At the r²SCAN+rVV10 level, NiIr2 (P-3m1) (on the lattice of RuIr2) shows a density of states N(E) averaged over approximately EF ± 0.2 eV of 1.024 states/eV per atom, an average electron speed at the Fermi level of 4.425 10⁵ m/s, a spin polarisation near the Fermi level of -19.81 % and a largest local spin magnetic moment μ_spin of 0.806 μ_B. According to DFT (r2SCAN), ZnHg3STe3 (#160) (biaxial ε∥ = +1.2%, (11-20) plane) has an elastic strain energy of 1.838 meV/atom and an avg. in-plane stress (+ = tension) of 0.804 GPa. According to hybrid DFT (HSE06), ZnTe (#181) (biaxial ε∥ = -2.4%, (11-20) plane) has a calculated direct gap Eg,dir of 1.235 eV, an elastic strain energy of 9.873 meV/atom and an avg. in-plane stress (+ = tension) of -2.573 GPa. Experiment gives unstrained ZnTe (sphalerite, F-43m) a band gap of 2.25 eV (at Γ). At the PET-MAD-S 1.6+D3(BJ) (machine-learned potential) level, HgAgFrS2 (#119) shows a formation energy from the elements of -0.62 eV atom⁻¹. At the DFT (r2SCAN) level, MgHg2SeTe2 (#8) shows a density of 6.434 g/cm³, a ⟨dNN⟩ of 2.689 Å, a unit-cell edge length a of 14.96 Å, a unit cell dimension b of 4.550 Å, a unit-cell parameter c of 6.353 Å and a conventional unit-cell parameter β of 115.0 deg. At the rVV10 level, PbInTe (#166) shows a min. optical phonon freq. at Γ (imag. as negative) of 14.44 1/cm. At the DFT (r2SCAN) level, Pd2LaBaP2 (#164) (remark: without LO-TO splitting) shows a highest-frequency Γ mode without LO–TO splitting of 272 1/cm. At the vdW-DF2 level, Ti2Ge (P-62m) shows a formation energy from the elements of -0.42 eV atom⁻¹. At the hybrid DFT (HSE06) level, GaPd3Mg2 (#164) shows a calculated Eg of 0.00 eV. According to evGW@r²SCAN, KN3 (#166) (remark: doubtful: differences from other cells or methods may come from unequal k-meshes, smearings or other settings) has a calculated Eg of 7.76 eV. According to vdW-DF-cx, AgI3 (R-3m) (remark: doubtful: it relaxed to a cell whose proportions differ from the given one's by over 8%) has a cell volume per atom of 37.0 Å³/atom. According to WC, GaInNa2Se4 (#82) (pressurized to 1 GPa) (remark: doubtful: it relaxed to a cell whose proportions differ from the given one's by over 8%) has a calculated Eg of 1.48 eV. At the SevenNet-l3i5+D3(BJ) (machine-learned potential) level, AlSeI (#12) shows a cell volume per atom of 32.0 Å³/atom. At the DFT (r2SCAN) level, La2Zr2O7 (C2/m) shows an εs of 11.9. In the lab, La2Zr2O7 (Fd-3m) shows a static permittivity of 25 (ceramic). At the HLE17 level, IrNaTe2 (#160) shows a calculated Eg of 0.74 eV. At the vdW-DF3-opt2 level, PdCu (#156) (in the unit cell of RhPd) shows a density of states N(E) averaged over approximately EF ± 0.2 eV of 0.626 states/eV per atom and an average electron speed at the Fermi level of 5.190 10⁵ m/s.